Calculated properties

At the vdW-DF-C09 level, a neutral Te-on-In antisite in a sheet of gold indium telluride AuInTe2 (32 atoms per supercell) shows a net μ_spin per cell of 1 Bohr magnetons and a maximum local spin moment of 0.443 Bohr magnetons.
According to r²SCAN, a (110) slab of Sc5Rh4Sn intermetallic [#123] (4.4 Å thin film) has a work function φ of 3.65 eV.
According to optB88-vdW, a (110) slab of La3Cu intermetallic [#123] (12.8 Å thin film) has a density of states within about 0.2 eV of the Fermi energy of 1.391 states/eV per atom.
According to PET-MAD-S 1.6 (machine-learned potential), Mg4YAg intermetallic [#51] has an E_form of -0.14 eV/atom.
According to r2SCAN+rVV10, the rubidium calcium zinc selenide Rb2CaZn2Se4 [#12] (remark: doubtful) has a directionally averaged hole effective mass (harmonic mean) of 0.807 m_0.
According to r2SCAN+SOC, substitutional Na on the Ca site in calcium rhodium germanide CaRh2Ge2 [#139] (substituted fraction x = 1/5) has a density of states within about 0.4 eV of the Fermi energy of 0.321 states/eV per atom.
According to r²SCAN, a (110) slab of Sn4Pb2S3Se3 [#10] (7.2 Å thin film) has an ionization potential of 4.99 eV.
At the r²SCAN level, Ru3Ir intermetallic [#194] shows a volume of 13.7 Å^3/atom.
At the r²SCAN level, substitutional Mo on the W site in ScWCr4 intermetallic [#216] (x_Mo = 12.5%) shows a unit-cell parameter a of 6.886 Å, a mean dopant-site bond length (CN = 16) of 2.889 Å and a change in average atomic volume of 0.115 %.
According to rVV10, a 2D sheet of O3-nickel dioxide (4 ML) has an electron affinity (EA) of 7.25 eV.
According to r2SCAN+rVV10, substitutional Pd on the Zn site in ZnO (zinc(II) oxide) [#216] (substituted fraction x = 1/16) has a net μ_spin per cell of 2.031 Bohr magnetons and a maximum local spin moment of 1.136 Bohr magnetons.
According to GGA-PBEsol, a (110) slab of hafnium zirconium nitride HfZr4N [#2] (7.4 Å thin film) has a γ_surf of 1.94 J/m2.
According to mBEEF, substitutional Cr on the Ca site in CaF2 (calcium fluoride) [#225] (substituted fraction x = 1/8) has a net μ_spin per cell of 4 Bohr magnetons and a maximum local spin moment of 3.799 Bohr magnetons.
According to r²SCAN, a neutral Zn-on-Ti antisite in HfTiZnGa intermetallic [#119] (32 atoms per supercell) has a mean radial displacement of the defect's first coordination shell (positive outward) of -0.015 Å and a maximum displacement of a host atom from its unrelaxed position of 0.075 Å.
According to GGA-PBEsol, a (100) slab of BaIn2Ga2 intermetallic [#139] (9.5 Å thin film) has a work function φ of 3.75 eV.
At the GGA-PBEsol level, a (110) slab of Al (aluminum) [#139] (16.0 Å thin film) shows a height difference between the highest and lowest nuclei in the film of 14.07 Å.
At the r²SCAN level, substitutional Cl on the S site in a sheet of TaSSe (substituted fraction x = 1/12) shows a substitutional energy of -0.81 eV.
At the GGA-PBEsol level, a neutral Te vacancy (site 2 of 2) in La6Sb2AsTe3 [P-1] (36-atom cell) shows a density of states within about 0.4 eV of the Fermi energy of 0.521 states/eV per atom.
At the DFT-LDA level, WSiC2 [#160] (remark: doubtful: it includes the strain energy of another functional's geometry) shows an E_form of 0.31 eV/atom.
According to r2SCAN+rVV10, a neutral vacant Y site in WCoYNaO6 [#4] (40 atoms per supercell) has a net μ_spin per cell of 15 Bohr magnetons and a maximum local spin moment of 2.979 Bohr magnetons.
According to DFT-LDA, a (100) slab of ordered Rb0.5Li0.5Cl [#63] (10.2 Å thin film) has an electron affinity (EA) of 2.06 eV.
According to PET-OMat-S (machine-learned potential), CuRhCo12Pd2 [Imm2] has a volume of 11.8 Å^3/atom.
According to r2SCAN+D3(BJ)-ATM, Zn3V2O8 (zinc orthovanadate) [#166] has an average electron effective mass of 3.58 m_0.
At the GGA-PBEsol level, V4WRu intermetallic [#65] shows a volume of 13.3 Å^3/atom.